{"compound": "TlInNSb", "space_group": "P3m1", "method": "PET-OMat-S (machine-learned potential)", "formation energy [eV/atom]": 0.24}
{"compound": "CdMgCl4", "space_group": "P2/m", "method": "PBEsol+D3", "formation energy [eV/atom]": -1.65}